DFT results

crystal	space group	case	theory	remark	result
wurtzite-stannite Cu2MgSe4Si	-	rhenium replacing silicon, 1 in 4	r2SCAN	-	total spin moment per cell 1 μ_B; highest spin magnetic moment among all atomic sites 0.554 μ_B
Hf3In5Zn2Zr	Pm, monoclinic	-	r2SCAN	-	aggregate shear-wave velocity V_S 2.460 km s⁻¹; Debye temperature from elastic wave velocities 297.4 K
(11-20) Ag2AuGaLa4 surface	R-3m, rhombohedral	7.9 Å film	PBEsol	-	D(E) averaged from about 0.2 eV below to about 0.2 eV above E_F 1.040 states/eV per atom
Ge2Ni4Si2Ti3	C2/m, monoclinic	palladium replacing nickel, 1 in 12	AM05	doubtful: it includes the strain energy of another functional's geometry	substitutional energy 0.37 eV
(010) La6RuTe5 surface	C2/m, monoclinic	13.4 Å film	PBEsol	-	D(E) averaged from about 0.2 eV below to about 0.2 eV above E_F 0.829 states/eV per atom
Au8Cu	I4/mmm	neutral Cu-on-Au antisite (next to 10 Au and 2 Cu), 27-atom cell	PBEsol	-	D(E) averaged from about 0.4 eV below to about 0.4 eV above E_F 0.277 states/eV per atom
Be2SnSiAs4	I-4	-	PET-OMat-S (machine-learned potential)	-	elastic stiffness coefficient c44 57.23 GPa; Poisson's ratio from the Hill-averaged bulk and shear moduli 0.218
PbMn2Br6	-	sheet	HSE03	-	VBM depth below vacuum 7.32 eV